Ti2CuAl2 (space group I4mm), +2% biaxial strain in the (001) plane by r2SCAN → density of states N(E) averaged over approximately E_F ± 0.2 eV 0.603 states/eV per atom, strain energy 6.139 meV per atom, average in-plane stress (σ_xx + σ_yy)/2 (tensile > 0) 3.466 GPa
ordered Ta0.1Nb0.9 (space group P4/mmm) by LDA+SOC → density of states N(E) averaged over approximately E_F ± 0.2 eV 1.608 states/eV per atom